Simulation summary

Compound; System; Theory; Remark; Quadrupole coupling eQVzz/h of ⁷⁵As [MHz]
gallium arsenide (GaAs); V_Ga-O_As complex, charge -1, spin 1/2, about Cs symmetry, nucleus: As with 4 Ga at 2.45 to 2.47 Å, 4.16 Å from the atom with the most spin, mean of 2 alike, the lower in isotropic coupling's size of 2 such; r²SCAN on HSE06 geometries; rough, as it's sensitive to the k-mesh; 9.07